First-principles data

According to DFT-r2SCAN, a neutral Ta-site vacancy in TaNiSi (P-62m, no. 189) (supercell of 27 atoms) has a near-Fermi-level density of states (DOS, window half-width ≈ 0.4 eV) of 0.542 states/eV per atom.

According to DFT-PBEsol, an As-on-Pb substitution in PtPb2 (I4/mcm, no. 140) (on 1 of 16 sublattice sites) has a ΔE_sub of 0.31 eV.

According to DFT-PBEsol, the (11-20) NbPtCu surface (P-6m2, no. 187) (slab thickness = 4.3 Å) has a specific surface energy of 2.30 J m⁻².

According to DFT (LDA), Ti4IrCu (P4/mmm) has a calculated bandgap energy of 0.00 eV.

At the DFT-r2SCAN level, In2TeSe (R-3m, no. 166) shows a near-Fermi-level density of states (DOS, window half-width ≈ 0.4 eV) of 0.445 states/eV per atom.

According to optB88-vdW, a Hf-on-Nb substitution (site 2 of 2) in Ti2WNb2C5 (R3m, no. 160) (on 1 of 8 sublattice sites) (remark: doubtful: the cells may differ in a second way, such as a distortion that only some of them made, so their differences needn't come from the stated change) has a near-Fermi-level density of states (DOS, window half-width ≈ 0.4 eV) of 0.305 states/eV per atom.

According to DFT-r2SCAN, Sr3Pd2As3 (Cmcm) has a near-Fermi-level density of states (DOS, window half-width ≈ 0.4 eV) of 0.352 states/eV per atom.

According to DFT-HSE06, Cs6BiSbTe6 (R3m, no. 160) has a harmonic mean of the directional hole effective masses of 1.318 m0 and a formation energy referenced to the R3m phases of Cs3SbTe3 and Cs3BiTe3 of 0.536 meV/atom.

At the DFT-PBEsol level, an In-on-Al substitution (site 1 of 6) in Al2AsSb (Pm, no. 6) (on 1 of 12 sublattice sites) shows a ΔE_sub of 0.40 eV.

According to HSE12, the (100) Ti5Cu surface (Cmmm, no. 65) (slab thickness = 4.0 Å) (remark: doubtful: it includes the strain energy of another functional's geometry) has a specific surface energy of 1.72 J m⁻².

According to DFT-PBEsol, tetragonal SiS2 (I-42d) has a Voigt–Reuss–Hill shear modulus of 19.37 GPa, an isotropic Young's modulus in the Voigt–Reuss–Hill (VRH) scheme of 46.96 GPa, an elastic constant C11 of 54.75 GPa, an elastic constant C12 of -3.24 GPa, an elastic constant C13 of 26.64 GPa and an elastic constant C33 of 48.22 GPa.

According to DFT-PBEsol, the (110) Nb10C7 surface (C2/m, no. 12) (slab thickness = 9.7 Å) has a work function of 3.93 eV.

According to optB88-vdW, a Bi-on-Zr substitution (site 2 of 2) in Zr4GaN2S (P-6m2, no. 187) (on 1 of 16 sublattice sites) (remark: doubtful: it includes the strain energy of another functional's geometry) has a ΔE_sub of 3.75 eV.

At the DFT-r2SCAN level, a Sb-on-Bi substitution in Sc2PBi (P6_3/mmc, no. 194) (on 1 of 8 sublattice sites) shows a ΔE_sub of -0.56 eV.

At the BEEF-vdW level, a neutral Au antisite on the Sc site (14-fold site) in Sc3CoAu2 (P4/mmm, no. 123) (relative to the pure elements, supercell of 24 atoms) (remark: doubtful: it includes the strain energy of another functional's geometry) shows a defect formation energy of 0.60 eV.

At the mTASK level, a Sb-on-S substitution (site 1 of 3) in monoclinic gallium(III) sulfide (on 1 of 24 sublattice sites) shows a M_tot per cell of 1 μB and a highest spin magnetic moment among all atomic sites of 0.361 μB.